Calculated properties

Ba3SrO4 (Pm-3m) by r²SCAN → density 5.74 g/cm3, energy above the lowest-energy combination of other phases 36 meV atom⁻¹, cohesive energy per atom 5.19 eV/atom